Simulation summary

Q: What does ωB97M-V//ωB97X-D3(BJ) give for gaseous MePO3H2 (name: methylphosphonic acid) (remark: not checked against measurements)?
A: The adiabatic ionization energy is 10.12 eV.

Q: What does CCSD(T)//ωB97X-D3(BJ) give for gaseous WS2 (name: tungsten disulfide) (remark: not checked against measurements; a ground state's spin is unsure)?
A: The adiabatic ionization energy is 7.92 eV, the vertical electron affinity is 2.17 eV and the adiabatic electron affinity is 2.49 eV.